Relaxed structures from a DFT study of the etch step (*NH)SiF2(CH3) + HF(g) → *NH2 + SiF3(CH3)(g) (HF breaking the last Si-N back bond) on α-cristobalite SiO2(101) with 4.9 single silanols per nm²

They can include metastable forms, forms that only their symmetry keeps from distorting, and reference structures, such as a clean host or a free molecule. Many lattices were held, and may come from another functional. Learned potentials proposed many of the starting structures, and made any amorphous part.

A slab (17 H, 1 N, 63 O and 32 Si atoms), relaxed in r2SCAN+rVV10 with the first 40 atoms held:
113
Lattice="12.8567 0 0 -2.0524 12.6918 0 0 0 25" pbc="T T F"
H 7.08 2.814 6
H 3.353 5.987 6
H -0.375 9.16 6
H 8.755 12.333 6
H 1.73 0.184 6.474
H 10.859 3.357 6.474
H 7.132 6.53 6.474
H 3.405 9.703 6.474
O 5.86 1.102 7.332
O 2.133 4.275 7.332
O 11.262 7.448 7.332
O 7.535 10.621 7.332
Si 6.589 2.542 7.355
Si 2.862 5.715 7.355
Si -0.866 8.888 7.355
Si 8.264 12.061 7.355
Si 2.254 0.295 7.843
O 9.267 0.518 7.774
Si 11.383 3.467 7.843
O 5.539 3.691 7.774
Si 7.656 6.64 7.843
O 1.812 6.864 7.774
Si 3.929 9.813 7.843
O 10.941 10.037 7.774
O 0 2.816 7.898
O 9.129 5.989 7.898
O 5.402 9.162 7.898
O 1.675 12.335 7.898
Si 5.232 0.017 8.345
O 2.383 1.84 8.29
Si 1.505 3.19 8.345
O 11.512 5.013 8.29
Si 10.634 6.363 8.345
O 7.785 8.186 8.29
Si 6.907 9.536 8.345
O 4.058 11.358 8.29
O 7.806 2.577 8.414
O 4.078 5.75 8.414
O 0.351 8.923 8.414
O 9.481 12.096 8.414
Si 10.776 11.238 8.849
Si 9.109 1.721 8.851
O 10.409 2.678 8.864
Si 5.379 4.892 8.852
O 6.68 5.849 8.865
Si 1.65 8.066 8.854
O 2.954 9.02 8.867
O -0.772 12.187 8.869
O 5.257 0.623 9.842
O 1.538 3.834 9.823
O 10.673 7.018 9.816
O 6.907 10.17 9.829
O 5.193 4.308 10.347
O 10.53 10.663 10.338
O 8.941 1.156 10.354
O 1.447 7.5 10.356
O 0.128 2.126 11.226
O 9.187 5.354 11.192
Si 9.984 6.762 11.245
Si 4.616 0.392 11.302
Si 0.877 3.563 11.263
O 5.439 8.554 11.29
Si 6.244 9.962 11.286
O 1.739 11.684 11.304
O 3.609 1.62 11.616
O -0.167 4.749 11.6
O 8.967 7.967 11.579
O 5.262 11.196 11.624
Si 9.426 1.394 11.882
Si 5.674 4.539 11.878
Si 1.916 7.679 11.897
Si 11.038 10.837 11.862
O -0.354 10.176 12.015
O 10.892 0.77 12.144
O 7.147 3.929 12.132
O 3.389 7.071 12.125
O 9.554 2.965 12.239
O 5.786 6.11 12.227
Si 8.692 4.324 12.35
O 2.012 9.238 12.327
O -1.663 12.393 12.27
O 5.758 0.393 12.44
Si 12.45 1.103 12.374
O 2.035 3.598 12.393
O 11.138 6.753 12.381
Si 4.929 7.471 12.39
O 7.428 9.956 12.392
Si 1.162 10.61 12.363
Si -0.405 5.879 12.738
Si 8.731 9.071 12.743
O 8.368 0.655 12.843
Si 3.367 2.751 12.751
O 4.627 3.761 12.837
O 0.867 6.874 12.834
O 10.01 10.061 12.843
Si 5.08 12.297 12.82
O -0.155 1.794 13.831
O 8.923 5.039 13.801
O 1.297 11.337 13.82
O 5.094 8.082 13.886
H 0.762 1.774 14.143
H 9.831 4.995 14.138
O 3.018 2.042 14.177
O -0.767 5.159 14.156
H 8.67 7.402 14.235
H 6 8.209 14.198
O 8.397 8.325 14.151
H -0.409 4.276 14.305
H 3.499 1.233 14.389
N 4.98 11.628 14.365
H 4.463 10.776 14.522
H 1.07 10.819 14.596
H 5.785 11.683 14.97
